Calculated properties

[PBEsol] K2Zn2ScInCl12 in C2 (remark: doubtful: two programs disagree under PBEsol): mean electron mass = 1.11 electron masses